crystal & space group & system & theory & remark & result \\
\hline
Cu & Fm-3m & Mn_Cu–Si_Cu defect pair, supercell of 108 sites, pair distance 3.59 Å, ideal sites 3.57 Å apart, 4 shared host neighbours & RPBE on rescaled r2SCAN geometries & the same calculation in r2SCAN missed its lab check on indium's pairs in Cu and Ag & binding energy Eb (positive values indicate an attractive interaction) 0.001 eV \\
one Pt atom on free-standing pristine monolayer 1H-WSe2, at 4% biaxial tension & - & - & rev-vdW-DF2 on r2SCAN+rVV10 geometries & the same calculation in r2SCAN+rVV10 missed its lab check & binding energy at the most stable site, relative to the free atom (positive = bound) 3.04 eV \\
Mo & Im-3m & Cl_Mo-N_i pair, 108-atom host supercell & RPBE on rescaled r2SCAN geometries & not checked against measurements; the interaction reaches far, so further shells and periodic images may matter & binding energy of the lowest-energy configuration found (positive = attractive) 1.101 eV \\
RuAl & Pm-3m & Cu-O pair (Cu on Ru's site and interstitial O), CsCl type structure, 108-site supercell, 3.72 Å apart, sharing 1 host neighbour, O beside 2 Al and 4 Ru & RPBE on rescaled r2SCAN geometries & not checked against measurements; the interaction reaches far, so further shells and periodic images may matter & binding energy Eb (positive values indicate an attractive interaction) -0.143 eV \\
Ru & P6_3/mmc & Ni_Ru-O_i pair, 2.83 Å pair in a 96-site cell, 3 host atoms common to both first shells, O–Ru coordination number 4 & r²SCAN & not checked against measurements; may not be converged with the k-mesh & binding energy Eb (positive values indicate an attractive interaction) -0.002 eV \\
Rh & Fm-3m & Cu_Rh-C_i pair, 108-site supercell, pair separation 4.27 Å, 1 common host neighbor, C coordinated by 6 Rh & PBEsol on rescaled r2SCAN geometries & not checked against measurements & binding energy Eb (positive values indicate an attractive interaction) 0.030 eV \\
single Zr atom on free-standing monolayer 1H-WS2 with a V_WS6 vacancy complex (one W and its six S neighbours missing) & - & - & rev-vdW-DF2 on r2SCAN+rVV10 geometries & the same calculation in r2SCAN+rVV10 missed its lab check; the empty opening is metastable & binding energy at the most stable site, relative to the free atom (positive = bound) 9.42 eV; transition-state energy relative to the isolated atom, for passage through the sheet -9.19 eV; energy at the most stable site relative to an adatom on the pristine sheet -6.92 eV; energy relative to an adatom on the pristine sheet at the transition state for passing through -6.70 eV \\
one Sr atom on free-standing monolayer GaSe with one Se vacancy in the upper face & - & - & rev-vdW-DF2 on r2SCAN+rVV10 geometries & the same calculation in r2SCAN+rVV10 missed its lab check & binding energy at the most stable site, relative to the free atom (positive = bound) 2.55 eV; transition-state energy relative to the isolated atom, for passage through the sheet -1.45 eV; energy at the most stable site relative to an adatom on the pristine sheet -1.12 eV; energy relative to an adatom on the pristine sheet at the transition state for passing through -0.01 eV \\
single Y atom on freestanding 1T-HfSe2 monolayer with two Se vacancies at nearest sites on opposite faces & - & - & r2SCAN+rVV10 & this method missed its lab check; the empty opening is metastable & binding energy at the most stable site, relative to the free atom (positive = bound) 4.51 eV; most favorable site energy measured from bulk yttrium -0.17 eV; energy at the most stable site relative to an adatom on the pristine sheet -0.32 eV \\
one Cd atom on free-standing monolayer 1T-ZrS2 with two S vacancies, one in each face and as close as they can be & - & - & r2SCAN+rVV10 & this method missed its lab check; the empty opening is metastable & binding energy at the most stable site, relative to the free atom (positive = bound) 1.11 eV; transition-state energy relative to the isolated atom, for passage through the sheet 0.52 eV; most favorable site energy measured from bulk cadmium 0.22 eV; ΔETS for passing through the sheet (ref. bulk Cd) 1.84 eV; energy at the most stable site relative to an adatom on the pristine sheet -0.81 eV; energy relative to an adatom on the pristine sheet at the transition state for passing through 0.82 eV \\
AlNi & Pm-3m & F-O pair (both atoms off-center substitutionals on Ni sites), CsCl structure type, 108-site cell, pair separation 2.40 Å (site separation 2.86 Å), no common host neighbour, F with 2 Al neighbours, O with 4 Al neighbours & r²SCAN & not checked against measurements; may include binding to the vacancies beside the guests; the interaction reaches far, so further shells and periodic images may matter & binding energy Eb (positive values indicate an attractive interaction) 1.154 eV \\
Zr adatom on a free-standing 1H-MoSe2 monolayer with two neighbouring V_Se2 column vacancies, top and bottom Se missing in each & - & - & r2SCAN+rVV10 & this method missed its lab check; at its deepest site the atom has taken the place of one Mo, which it pushed off & binding energy at the most stable site, relative to the free atom (positive = bound) 6.75 eV; most favorable site energy measured from bulk zirconium -0.79 eV; energy at the most stable site relative to an adatom on the pristine sheet -4.37 eV \\
single Nb atom on freestanding 1T-SnS2 monolayer with two S vacancies at nearest sites on opposite faces & - & - & RPBE on r2SCAN+rVV10 geometries & the same calculation in r2SCAN+rVV10 missed its lab check; a lower state that displaces an atom of the sheet isn't counted & binding energy at the most stable site, relative to the free atom (positive = bound) 6.13 eV; energy at the most stable site relative to an adatom on the pristine sheet -0.97 eV \\
one Ga adatom on free-standing monolayer 1H-MoS2 with a pore made by emptying the three S columns around one ring & - & - & HSE06+rVV10 on r2SCAN+rVV10 geometries & the same calculation in r2SCAN+rVV10 missed its lab check & binding energy at the most stable site, relative to the free atom (positive = bound) 3.79 eV; transition-state energy relative to the isolated atom, for passage through the sheet -2.88 eV; energy at the most stable site relative to an adatom on the pristine sheet -2.28 eV; energy relative to an adatom on the pristine sheet at the transition state for passing through -1.37 eV \\
one Pb atom on free-standing monolayer 1H-MoS2 with O in place of one S of the upper face & - & - & RPBE on r2SCAN+rVV10 geometries & the same calculation in r2SCAN+rVV10 missed its lab check & binding energy at the most stable site, relative to the free atom (positive = bound) 0.58 eV; transition-state energy relative to the isolated atom, for passage through the sheet 6.86 eV; energy at the most stable site relative to an adatom on the pristine sheet 0.01 eV; energy relative to an adatom on the pristine sheet at the transition state for passing through 7.45 eV \\
one Pb atom on free-standing monolayer 1T-HfSe2 with one Se vacancy in the upper face & - & - & rev-vdW-DF2 on r2SCAN+rVV10 geometries & the same calculation in r2SCAN+rVV10 missed its lab check & binding energy at the most stable site, relative to the free atom (positive = bound) 2.98 eV; energy at the most stable site relative to an adatom on the pristine sheet -0.79 eV \\